Compound; Space group; measured; Functional; Computed bandgap energy [eV]
Mg2CdAs2; Cm; -; HSE; 0.80
LiCrGe₂O₆; C2/c; -; r²SCAN; 2.97
alpha-stannous sulfide; -; band gap = 1.1 eV; HSE; 1.11
UIr₂Ge₂; P4/nmm; -; r²SCAN; 0.00
BaLaPS; P4/nmm; -; HSE; 0.64
Tl₆SBr₄; P4/mnc; -; DD-r2SCANH with spin-orbit coupling; 2.33
Ni3Pt2O8; C2/m; -; r2SCAN+U; 0.90
Cs₂AuBrCl₆; C2/m; -; r2SCAN+rVV10; 1.61